DFT results

Q: What does PBEsol give for SnSi$_{4}$C$_{5}$ (R3m)?
A: The calculated lowest direct band-gap energy E$_{dir}$ is 2.634 eV.